Calculated properties

HSE06 hybrid DFT predicts that trigonal InSnCu2 (space group P-3m1, No. 164) (P-3m1 configuration, 75% heteroatomic pairs) has a density of electronic states g(E) within roughly 0.4 eV on either side of the Fermi level of 0.288 states/eV per atom.
DFT (PBEsol) predicts that tetragonal Ni2SSe (space group P42/mcm, No. 132) has a density of electronic states g(E) within roughly 0.4 eV on either side of the Fermi level of 0.728 states/eV per atom and a ΔE vs. P-4m2 order of -2.749 meV/atom.
WC gives trigonal Sn7Si2C3 (space group P3m1, No. 156) a density of electronic states g(E) within roughly 0.4 eV on either side of the Fermi level of 0.377 states/eV per atom.
WC gives hexagonal Sc3SnN2 (space group P63/mmc, No. 194) a density of electronic states g(E) within roughly 0.4 eV on either side of the Fermi level of 0.254 states/eV per atom.
r2SCAN meta-GGA predicts that tetragonal TiAl2 (space group I41/amd, No. 141) (biaxial ε∥ = -1.5%, (001) plane) has a density of electronic states g(E) within roughly 0.4 eV on either side of the Fermi level of 0.417 states/eV per atom, an E(ε) − E(0) of 6.175 meV/atom and a half-trace of the in-plane stress tensor (compression negative) of -4.068 GPa.
BEEF-vdW predicts that orthorhombic MnCuSn (space group Pnma, No. 62) has a density of electronic states g(E) within roughly 0.4 eV on either side of the Fermi level of 0.593 states/eV per atom, a spin polarization ratio near the Fermi energy of -51.63 % and a largest atomic spin magnetic moment of 3.409 μ_B.
SCAN gives monoclinic TaNb2Ni2Al7 (space group Cm, No. 8) (P = 4 GPa) a density of electronic states g(E) within roughly 0.4 eV on either side of the Fermi level of 0.562 states/eV per atom.
SOGGA gives rhombohedral Ti3Nb4N7 (space group R-3m, No. 166) (P = 6 GPa) a density of electronic states g(E) within roughly 0.4 eV on either side of the Fermi level of 0.439 states/eV per atom.
BLYP predicts that Ti2Co5NiAl4 (space group I4/mmm) (+1.5% uniaxial strain along [001]) has a density of electronic states g(E) within roughly 0.4 eV on either side of the Fermi level of 0.693 states/eV per atom.
HSE06 hybrid DFT predicts that orthorhombic Mg3HfTi2Ni6 (space group Cmmm, No. 65) has a density of electronic states g(E) within roughly 0.4 eV on either side of the Fermi level of 0.511 states/eV per atom.
DFT (PBEsol) gives Ba3CaTi4O10 (space group I4/mmm) a density of electronic states g(E) within roughly 0.4 eV on either side of the Fermi level of 0.365 states/eV per atom, a spin polarization ratio near the Fermi energy of 2.00 %, a VRH shear modulus G of 66.35 GPa, a Hill-averaged Young's modulus of 170.8 GPa, an elastic stiffness constant C11 of 303.1 GPa and an elastic stiffness constant C12 of 107.2 GPa.
DFT (PBEsol) predicts that orthorhombic Ti12CO3N2 (space group Cmm2, No. 35) (P = 10 GPa) has a density of electronic states g(E) within roughly 0.4 eV on either side of the Fermi level of 0.513 states/eV per atom.
r2SCAN meta-GGA predicts that rhombohedral Pb2Hg2SnSe5 (space group R3m, No. 160) has a density of electronic states g(E) within roughly 0.4 eV on either side of the Fermi level of 0.180 states/eV per atom.
WC gives NaLi3PtO4 (space group P1) (Cm order with 54% unlike pairs) a density of electronic states g(E) within roughly 0.4 eV on either side of the Fermi level of 0.653 states/eV per atom.
HISS gives Ni7AuAl4 (space group Pm) a density of electronic states g(E) within roughly 0.4 eV on either side of the Fermi level of 0.298 states/eV per atom.
DFT (PBEsol) gives tetragonal Mn2AlSi (space group I4/mmm, No. 139) (alternating spin-up and spin-down (001) planes) a density of electronic states g(E) within roughly 0.4 eV on either side of the Fermi level of 0.719 states/eV per atom, a spin polarization ratio near the Fermi energy of 6.75 %, a largest atomic spin magnetic moment of 2.003 μ_B and an E − EFM (FM-initialized reference) of 14.48 meV per Mn atom.
DFT (PBEsol) predicts that orthorhombic FeCo4Pt6Ni (space group Pmm2, No. 25) has a density of electronic states g(E) within roughly 0.4 eV on either side of the Fermi level of 1.145 states/eV per atom, a spin polarization ratio near the Fermi energy of -47.38 % and a largest atomic spin magnetic moment of 2.943 μ_B.
PBEsol+SOC predicts that tetragonal Fe7Pt2Ni5 (space group P4/mmm, No. 123) has a density of electronic states g(E) within roughly 0.4 eV on either side of the Fermi level of 0.840 states/eV per atom, a largest atomic spin magnetic moment of 2.639 μ_B and a largest orbital moment magnitude on any atom of 0.060 μ_B.
HSEsol predicts that trigonal Ir2CoPdSi2 (space group P3m1, No. 156) (biaxial ε∥ = -3%, (0001) plane) has a density of electronic states g(E) within roughly 0.4 eV on either side of the Fermi level of 0.275 states/eV per atom, a spin polarization ratio near the Fermi energy of -16.66 % and a largest atomic spin magnetic moment of 2.105 μ_B.
DFT (PBEsol) gives monoclinic Sc8Au6InSn (space group C2/m, No. 12) a density of electronic states g(E) within roughly 0.4 eV on either side of the Fermi level of 0.877 states/eV per atom.
r2SCAN meta-GGA predicts that hexagonal Pd3Ni13 (space group P-6m2, No. 187) (P = 10 GPa) has a density of electronic states g(E) within roughly 0.4 eV on either side of the Fermi level of 1.165 states/eV per atom, a spin polarization ratio near the Fermi energy of -75.95 % and a largest atomic spin magnetic moment of 0.835 μ_B.
TPSS predicts that tetragonal MoCo2Pt (space group I4/mmm, No. 139) (P = 7.5 GPa) has a density of electronic states g(E) within roughly 0.4 eV on either side of the Fermi level of 1.044 states/eV per atom and a largest atomic spin magnetic moment of 1.078 μ_B.
AM05 gives cubic TaSTe (space group F-43m, No. 216) (constrained to the HfSTe lattice) a density of electronic states g(E) within roughly 0.4 eV on either side of the Fermi level of 0.625 states/eV per atom.
HSE06 hybrid DFT predicts that tetragonal TaNb2Mo3 (space group I4/mmm, No. 139) (I4/mmm configuration, 56% heteroatomic pairs) has a density of electronic states g(E) within roughly 0.4 eV on either side of the Fermi level of 0.607 states/eV per atom.
r2SCAN meta-GGA predicts that trigonal TaNb6MoC4 (space group P3m1, No. 156) has a density of electronic states g(E) within roughly 0.4 eV on either side of the Fermi level of 0.393 states/eV per atom.
BEEF-vdW predicts that rhombohedral Pd8Ga6SnGe (space group R3, No. 146) (+1% equibiaxial strain in (0001), other strain components zero) has a density of electronic states g(E) within roughly 0.4 eV on either side of the Fermi level of 0.245 states/eV per atom, an E(ε) − E(0) of 2.324 meV/atom and a half-trace of the in-plane stress tensor (compression negative) of 2.271 GPa.
DFT (PBEsol) predicts that MgRh4ZnGa2 (space group P4/mmm) (P4/mmm order with 67% unlike pairs) has a density of electronic states g(E) within roughly 0.4 eV on either side of the Fermi level of 0.328 states/eV per atom and an E − E(P4/mmm order, 100% unlike pairs) of 13.03 meV/atom.
MVS gives monoclinic MoSn3S6Se2 (space group C2/m, No. 12) a density of electronic states g(E) within roughly 0.4 eV on either side of the Fermi level of 0.473 states/eV per atom.
DFT (PBEsol) gives orthorhombic HfAl2Ta6C6 (space group Immm, No. 71) a density of electronic states g(E) within roughly 0.4 eV on either side of the Fermi level of 0.393 states/eV per atom.
DFT-LDA predicts that monoclinic Ga4NbO8 (space group C2/m, No. 12) has a density of electronic states g(E) within roughly 0.4 eV on either side of the Fermi level of 0.152 states/eV per atom.
HSE06 hybrid DFT predicts that Ba3Sr3Pb2SbGe3 (space group C2) (-2% biaxial strain in the (010) plane) has a density of electronic states g(E) within roughly 0.4 eV on either side of the Fermi level of 0.418 states/eV per atom.
r2SCAN+D3(BJ) gives monoclinic V2SnPt2S10 (space group Cm, No. 8) a density of electronic states g(E) within roughly 0.4 eV on either side of the Fermi level of 0.305 states/eV per atom, a spin polarization ratio near the Fermi energy of 55.71 % and a largest atomic spin magnetic moment of 1.215 μ_B.